When Ba2TaAs3 (Cmcm) is calculated with r2SCAN+rVV10, the density is 6.68 g/cm³, the energy above competing phases is -17 meV/atom, the cohesive energy is 4.77 eV/atom and the states at Fermi level is 0.32 per eV per atom.